Calculated properties

1. CMn3Sn in Pm-3m, (310) facet: r2SCAN work function 4.16 eV
2. ordered Ta0.125Nb0.875 in I4/mmm, (101) facet: r2SCAN work function 4.00 eV
3. D03 CoFe3, (331) facet: r2SCAN work function 4.41 eV
4. Sb3Te2 in R-3m, (01-15) facet: r2SCAN work function 4.65 eV